Relaxed structures from a DFT study of the ligand transfer O* + Hacnac → O-H* + acnac* (acnac = 4-iminopent-2-en-2-olate), which hands acnac to a top Al atom (originally bonded to 3 O) on bare α-Al2O3(0001)

They can include metastable forms and reference structures, such as a clean host or a free molecule. Learned potentials proposed many of the starting structures, and made any amorphous part.

A slab (Al56C5H9NO85), relaxed in r2SCAN+rVV10 with the first 35 atoms held:
156
Lattice="12.5758 0 0 -6.2879 10.891 0 0 0 25" pbc="T T F"
Al 0.001 0 6
Al 8.085 1.556 6
Al 3.594 3.112 6
Al -0.897 4.668 6
Al 7.187 6.224 6
Al 2.696 7.78 6
Al -1.796 9.335 6
O 11.002 0.59 6.137
O 1.299 1.069 6.137
O 3.871 1.453 6.137
O 6.511 2.146 6.137
O 9.383 2.625 6.137
O -0.621 3.009 6.137
O 2.019 3.702 6.137
O 4.892 4.181 6.137
O 7.464 4.565 6.137
O -2.472 5.258 6.137
O 0.401 5.737 6.137
O 2.972 6.121 6.137
O 5.612 6.814 6.137
O -4.091 7.293 6.137
O -1.519 7.677 6.137
O 1.121 8.369 6.137
O 3.994 8.848 6.137
O 6.565 9.233 6.137
O -3.37 9.925 6.137
O -0.498 10.404 6.137
O 2.074 10.789 6.137
Al 5.391 1.038 7.002
Al 0.899 2.594 7.002
Al 8.984 4.149 7.002
Al 4.492 5.705 7.002
Al 0.001 7.261 7.002
Al -4.491 8.817 7.002
Al 3.594 10.373 7.002
Al 2.695 0.522 7.286
Al 10.78 2.075 7.281
Al 6.291 3.631 7.288
Al 1.798 5.184 7.281
Al -2.697 6.74 7.282
Al 5.391 8.297 7.283
Al 0.9 9.857 7.285
O 4.272 0.065 8.291
O 6.789 0.562 8.289
O 9.591 0.924 8.275
O -0.213 1.615 8.272
O 2.303 2.118 8.282
O 5.098 2.492 8.295
O 7.863 3.172 8.28
O 10.378 3.67 8.264
O 0.614 4.055 8.275
O 3.382 4.733 8.281
O 5.889 5.229 8.279
O 8.693 5.606 8.279
O -1.107 6.292 8.271
O 1.407 6.79 8.282
O 4.206 7.158 8.282
O 6.975 7.836 8.286
O -3.081 8.341 8.293
O -0.288 8.717 8.287
O 2.476 9.39 8.288
O 4.999 9.889 8.281
O -4.775 10.261 8.279
Al 0.006 0.004 9.169
Al 8.089 1.558 9.182
Al 3.587 3.121 9.19
Al -0.909 4.661 9.152
Al 7.184 6.212 9.183
Al 2.705 7.774 9.186
Al -1.792 9.346 9.191
Al 0.001 7.263 9.546
Al 5.387 1.052 9.591
Al 0.904 2.595 9.601
Al 8.979 4.147 9.61
Al 4.498 5.699 9.576
Al -4.487 8.81 9.568
Al 3.59 10.369 9.574
O 9.194 2.508 10.448
O -0.619 3.229 10.423
O -2.282 5.157 10.433
O 8.378 0.097 10.49
O 11.172 0.465 10.463
O 1.116 0.959 10.454
O 3.874 1.664 10.507
O 6.681 2.038 10.502
O 2.21 3.597 10.462
O 4.708 4.104 10.51
O 7.461 4.78 10.463
O 0.22 5.682 10.485
O 2.996 6.324 10.485
O 5.778 6.691 10.489
O 8.306 7.206 10.495
O -1.48 7.871 10.508
O 1.27 8.242 10.506
O 3.803 8.755 10.483
O 6.594 9.422 10.492
O -3.209 9.797 10.509
O -0.692 10.324 10.488
Al 10.782 2.086 11.433
Al 2.668 0.55 11.507
Al 6.317 3.635 11.51
Al 1.797 5.172 11.471
Al -2.701 6.7 11.477
Al 5.397 8.287 11.484
Al 0.9 9.875 11.495
Al 0.002 0.014 11.743
Al -0.911 4.649 11.713
Al 8.104 1.594 11.777
Al 3.567 3.109 11.786
Al 7.215 6.188 11.775
Al 2.701 7.776 11.778
Al -1.802 9.348 11.783
O -2.024 3.544 12.547
Al 0 7.259 12.453
O 6.976 0.467 12.632
O 9.621 1.149 12.628
O -0.401 1.531 12.565
O 5.106 2.705 12.643
O 7.734 3.112 12.648
O 0.619 4.247 12.556
O 6.081 5.109 12.646
Al 4.502 5.699 12.648
O 8.73 5.754 12.61
O -1.298 6.172 12.612
O 1.578 6.66 12.616
O 4.221 7.364 12.628
O 6.794 7.726 12.621
O -2.916 8.212 12.633
Al -4.498 8.819 12.59
O -0.277 8.928 12.62
O 2.297 9.305 12.626
O 5.177 9.783 12.611
O -4.777 10.486 12.63
O -2.207 10.877 12.64
Al 5.395 1.046 12.729
O 2.407 2.037 12.658
O 3.185 4.638 12.651
Al 3.599 10.375 12.686
Al 0.83 2.62 13.018
Al 9.036 4.137 13.124
H -1.107 2.864 14.501
H -2.72 7.106 14.513
H 2.07 4.596 14.825
N -0.149 2.949 14.86
O 9.719 4.247 14.884
C -2.207 5.248 15.304
H 0.065 2.174 15.483
C 0.111 4.204 15.458
C -2.887 6.555 15.454
C -0.805 5.193 15.633
H 8.615 6.422 15.565
C 1.545 4.412 15.776
H -0.405 6.12 16.024
H 1.99 3.519 16.224
H -2.466 7.142 16.271
H 1.7 5.267 16.429

A slab (Al56C5H9NO85), relaxed in r2SCAN+rVV10 with the first 35 atoms held:
156
Lattice="12.5758 0 0 -6.2879 10.891 0 0 0 25" pbc="T T F"
Al 0.001 0 6
Al 8.085 1.556 6
Al 3.594 3.112 6
Al -0.897 4.668 6
Al 7.187 6.224 6
Al 2.696 7.78 6
Al -1.796 9.335 6
O 11.002 0.59 6.137
O 1.299 1.069 6.137
O 3.871 1.453 6.137
O 6.511 2.146 6.137
O 9.383 2.625 6.137
O -0.621 3.009 6.137
O 2.019 3.702 6.137
O 4.892 4.181 6.137
O 7.464 4.565 6.137
O -2.472 5.258 6.137
O 0.401 5.737 6.137
O 2.972 6.121 6.137
O 5.612 6.814 6.137
O -4.091 7.293 6.137
O -1.519 7.677 6.137
O 1.121 8.369 6.137
O 3.994 8.848 6.137
O 6.565 9.233 6.137
O -3.37 9.925 6.137
O -0.498 10.404 6.137
O 2.074 10.789 6.137
Al 5.391 1.038 7.002
Al 0.899 2.594 7.002
Al 8.984 4.149 7.002
Al 4.492 5.705 7.002
Al 0.001 7.261 7.002
Al -4.491 8.817 7.002
Al 3.594 10.373 7.002
Al 2.695 0.522 7.286
Al 10.78 2.075 7.282
Al 6.291 3.63 7.288
Al 1.798 5.184 7.281
Al -2.697 6.74 7.282
Al 5.391 8.297 7.283
Al 0.9 9.857 7.285
O 4.272 0.065 8.291
O 6.789 0.563 8.289
O 9.591 0.924 8.275
O -0.213 1.615 8.272
O 2.303 2.118 8.282
O 5.098 2.492 8.295
O 7.863 3.172 8.28
O 10.378 3.671 8.265
O 0.615 4.055 8.274
O 3.382 4.733 8.281
O 5.889 5.229 8.279
O 8.693 5.606 8.279
O -1.107 6.292 8.27
O 1.407 6.79 8.282
O 4.207 7.158 8.282
O 6.975 7.836 8.286
O -3.081 8.341 8.293
O -0.288 8.717 8.287
O 2.477 9.39 8.287
O 5 9.889 8.281
O -4.775 10.26 8.279
Al 0.006 0.004 9.169
Al 8.089 1.558 9.182
Al 3.587 3.121 9.19
Al -0.909 4.662 9.152
Al 7.184 6.212 9.184
Al 2.705 7.774 9.185
Al -1.792 9.345 9.191
Al 0.001 7.263 9.547
Al 5.386 1.052 9.592
Al 0.903 2.595 9.601
Al 8.979 4.147 9.61
Al 4.498 5.699 9.575
Al -4.487 8.81 9.567
Al 3.59 10.369 9.575
O 9.194 2.508 10.448
O -0.62 3.229 10.423
O -2.282 5.157 10.433
O 8.378 0.097 10.49
O 11.172 0.465 10.463
O 1.116 0.959 10.454
O 3.874 1.664 10.508
O 6.68 2.038 10.502
O 2.21 3.597 10.462
O 4.708 4.104 10.511
O 7.462 4.781 10.463
O 0.22 5.68 10.484
O 2.996 6.324 10.485
O 5.777 6.69 10.49
O 8.306 7.207 10.495
O -1.481 7.872 10.507
O 1.271 8.243 10.506
O 3.803 8.755 10.482
O 6.595 9.421 10.493
O -3.21 9.797 10.51
O -0.693 10.324 10.488
Al 10.782 2.086 11.433
Al 2.667 0.55 11.507
Al 6.317 3.635 11.51
Al 1.796 5.171 11.47
Al -2.7 6.7 11.477
Al 5.397 8.286 11.484
Al 0.9 9.875 11.495
Al 0.002 0.014 11.743
Al -0.91 4.649 11.713
Al 8.104 1.594 11.777
Al 3.567 3.109 11.786
Al 7.215 6.188 11.776
Al 2.7 7.776 11.777
Al -1.802 9.348 11.782
O -2.024 3.545 12.547
Al 0.001 7.26 12.463
O 6.976 0.467 12.632
O 9.621 1.149 12.629
O -0.401 1.531 12.566
O 5.106 2.705 12.643
O 7.735 3.112 12.648
O 0.619 4.246 12.555
O 6.081 5.108 12.646
Al 4.502 5.699 12.644
O 8.731 5.755 12.61
O -1.298 6.172 12.614
O 1.578 6.66 12.617
O 4.221 7.364 12.627
O 6.794 7.726 12.621
O -2.916 8.212 12.633
Al -4.497 8.819 12.582
O -0.277 8.928 12.621
O 2.297 9.305 12.626
O 5.176 9.783 12.611
O -4.777 10.486 12.63
O -2.207 10.877 12.639
Al 5.394 1.046 12.729
O 2.407 2.038 12.659
O 3.184 4.638 12.65
Al 3.598 10.375 12.688
Al 0.829 2.62 13.019
Al 9.036 4.137 13.123
H -1.105 2.872 14.501
H -2.714 7.12 14.525
H 2.07 4.605 14.802
N -0.147 2.958 14.859
O 9.719 4.25 14.883
C -2.21 5.252 15.301
C 0.114 4.218 15.448
H 0.065 2.188 15.49
C -2.894 6.557 15.456
C -0.806 5.204 15.624
H 8.606 6.421 15.55
C 1.549 4.433 15.757
H -0.408 6.134 16.01
H 1.998 3.547 16.215
H -2.485 7.133 16.286
H 1.704 5.296 16.398

A slab (Al56C5H9NO85), relaxed in r2SCAN+rVV10 with the first 35 atoms held:
156
Lattice="12.5758 0 0 -6.2879 10.891 0 0 0 25" pbc="T T F"
Al 0.001 0 6
Al 8.085 1.556 6
Al 3.594 3.112 6
Al -0.897 4.668 6
Al 7.187 6.224 6
Al 2.696 7.78 6
Al -1.796 9.335 6
O 11.002 0.59 6.137
O 1.299 1.069 6.137
O 3.871 1.453 6.137
O 6.511 2.146 6.137
O 9.383 2.625 6.137
O -0.621 3.009 6.137
O 2.019 3.702 6.137
O 4.892 4.181 6.137
O 7.464 4.565 6.137
O -2.472 5.258 6.137
O 0.401 5.737 6.137
O 2.972 6.121 6.137
O 5.612 6.814 6.137
O -4.091 7.293 6.137
O -1.519 7.677 6.137
O 1.121 8.369 6.137
O 3.994 8.848 6.137
O 6.565 9.233 6.137
O -3.37 9.925 6.137
O -0.498 10.404 6.137
O 2.074 10.789 6.137
Al 5.391 1.038 7.002
Al 0.899 2.594 7.002
Al 8.984 4.149 7.002
Al 4.492 5.705 7.002
Al 0.001 7.261 7.002
Al -4.491 8.817 7.002
Al 3.594 10.373 7.002
Al 2.691 0.518 7.283
Al 10.781 2.077 7.285
Al 6.294 3.635 7.282
Al 1.795 5.189 7.285
Al -2.696 6.739 7.287
Al 5.391 8.298 7.286
Al 0.901 9.85 7.282
O 4.28 0.058 8.284
O 6.795 0.566 8.28
O 9.601 0.926 8.271
O -0.206 1.615 8.283
O 2.315 2.114 8.296
O 5.094 2.49 8.281
O 7.858 3.162 8.288
O 10.386 3.67 8.277
O 0.615 4.045 8.282
O 3.375 4.735 8.281
O 5.885 5.231 8.275
O 8.693 5.598 8.276
O -1.107 6.295 8.277
O 1.402 6.792 8.282
O 4.202 7.16 8.283
O 6.969 7.838 8.285
O -3.093 8.337 8.28
O -0.292 8.73 8.297
O 2.48 9.397 8.278
O 4.998 9.894 8.283
O -4.777 10.269 8.281
Al 8.111 1.546 9.183
Al 3.595 3.136 9.188
Al -0.902 4.673 9.176
Al 7.186 6.214 9.181
Al 2.694 7.786 9.18
Al -1.818 9.323 9.193
Al -6.284 10.888 9.181
Al 5.393 1.039 9.496
Al 0.899 2.59 9.584
Al 8.981 4.149 9.621
Al 4.492 5.715 9.581
Al 0 7.267 9.59
Al -4.497 8.805 9.59
Al 3.603 10.372 9.584
O 9.188 2.501 10.445
O 7.446 4.784 10.448
O -2.28 5.158 10.448
O 8.389 0.101 10.474
O 11.178 0.479 10.485
O 1.121 0.974 10.49
O 3.942 1.628 10.53
O 6.62 2.002 10.516
O -0.603 3.212 10.476
O 2.203 3.577 10.483
O 4.701 4.099 10.481
O 0.221 5.65 10.478
O 2.983 6.328 10.485
O 5.774 6.696 10.494
O 8.299 7.193 10.482
O -1.503 7.902 10.49
O 1.295 8.266 10.485
O 3.809 8.757 10.482
O 6.575 9.438 10.48
O -3.202 9.8 10.474
O -0.679 10.384 10.531
Al 2.683 0.495 11.514
Al 10.763 2.099 11.48
Al 6.317 3.654 11.492
Al 1.785 5.192 11.479
Al -2.709 6.709 11.495
Al 5.397 8.294 11.48
Al 0.925 9.864 11.507
Al 12.57 0.004 11.763
Al 8.109 1.585 11.786
Al 3.593 3.126 11.785
Al -0.929 4.663 11.758
Al 7.213 6.198 11.773
Al 2.694 7.785 11.762
Al -1.812 9.317 11.798
Al 5.392 1.025 12.146
O 6.962 0.466 12.588
O 9.616 1.145 12.647
O -0.407 1.527 12.633
O 2.465 2.008 12.624
O 5.124 2.679 12.599
O 7.731 3.133 12.554
O -2.052 3.566 12.587
O 0.611 4.259 12.617
O 3.19 4.646 12.635
O 8.719 5.765 12.61
O -1.298 6.191 12.627
O 1.578 6.674 12.626
O 4.212 7.379 12.627
O 6.786 7.731 12.626
O -2.928 8.21 12.643
O -0.27 8.916 12.629
O 2.303 9.304 12.642
O 5.174 9.78 12.629
O -4.781 10.462 12.639
O -2.19 10.868 12.593
Al 0.89 2.601 12.731
O 6.065 5.114 12.655
Al 4.49 5.722 12.706
Al 3.601 10.375 12.748
Al 0 7.256 12.755
Al -4.5 8.803 12.784
Al 8.999 4.152 13.165
H 5.516 2.891 14.418
H 11.061 2.36 14.842
H 6.882 3.814 14.885
H 0.176 10.885 14.945
O 8.878 3.962 14.954
N 6.292 3.015 15.077
H 5.023 0.871 15.477
C 6.873 1.957 15.596
C 9.175 2.869 15.6
C 6.078 0.7 15.687
C 10.628 2.61 15.818
C 8.224 1.953 16.007
H -1.459 3.52 16.169
H 8.572 1.07 16.526
H 10.805 1.791 16.513
H 6.188 0.252 16.676
